Calculated properties

compound & symmetry & case & functional & remark & formation energy [eV] \\
\hline
trigonal ordered NbSnS3.5Se0.5 & P3m1, no. 156 & neutral vacant S site (site 6 of 7), pure-element reservoirs, 36-atom supercell & rVV10 & - & 2.29 \\
hexagonal MgCu5 & P6/mmm, no. 191 & neutral vacant Cu site (12-fold site), in the copper-rich limit, using a cell of 36 atoms & HSE06 & doubtful: it includes the strain energy of another functional's geometry & 0.82 \\
trigonal ordered Na0.5Li0.5BeAs & P-3m1, no. 164 & neutral As-on-Be antisite, pure-element reservoirs, 54-atom supercell & r2SCAN & doubtful & 2.59 \\
monoclinic Ga6Te3Se2S & Cm, no. 8 & neutral S-on-Se antisite (site 1 of 2), pure-element reservoirs, 36-atom supercell & rVV10 & - & -0.33 \\
rhombohedral Sc4Zn3Al & R-3m, no. 166 & neutral Zn-on-Sc antisite (8-fold site), pure-element reservoirs, 32-atom supercell & PBEsol & - & 0.89 \\
Ga2B3N5 & Cm & neutral N vacancy (site 5 of 5), 30-atom cell, from the pure elements & rMS-RPBEl & doubtful: it includes the strain energy of another functional's geometry & 4.22 \\
orthorhombic Mo2CrIr5 & Amm2, no. 38 & neutral C interstitial, pure-element reservoirs, 32-atom supercell & MS0 & doubtful: it includes the strain energy of another functional's geometry & 1.94 \\
monoclinic Sc3ZrO6 & P2_1/m, no. 11 & neutral vacant O site (site 4 of 6), pure-element reservoirs, 40-atom supercell & SevenNet-0 (machine-learned potential) & - & 6.06 \\
monoclinic Pt5NiGeSi2 & Cm, no. 8 & neutral vacant Pt site (11-fold site), pure-element reservoirs, 27-atom supercell & optB86b-vdW & doubtful: it includes the strain energy of another functional's geometry & 0.60 \\
CsKCdSn & Amm2 & neutral K vacancy, 32-atom cell, from the pure elements & r2SCAN+D3(BJ) & - & 1.13 \\
VPt14Ni & P4/mmm & neutral Pt vacancy (site 2 of 5), 32-atom cell, from the pure elements & r2SCAN & - & 0.80 \\
Rb5CoTeO2 & P4/mmm & neutral Rb vacancy (10-fold site), 36-atom cell, from the pure elements & HSE06 & doubtful: it includes the strain energy of another functional's geometry & 1.36 \\
orthorhombic RbAuCdS2 & Pcca, no. 54 & neutral Au-on-Cd antisite, pure-element reservoirs, 40-atom supercell & HSE06 & - & 2.17 \\
monoclinic Na4MgSi2Se6 & C2, no. 5 & neutral vacant Se site (site 1 of 3), pure-element reservoirs, 26-atom supercell & PET-OMat-S (machine-learned potential) & - & 2.50 \\
triclinic Sb6Se4Te5 & P-1, no. 2 & neutral H interstitial, pure-element reservoirs, 30-atom supercell & rVV10 & - & 0.79 \\
tetragonal Ti12AgZn3 & P4/mmm, no. 123 & neutral vacant Zn site (site 2 of 2), pure-element reservoirs, 32-atom supercell & r2SCAN & - & 3.54 \\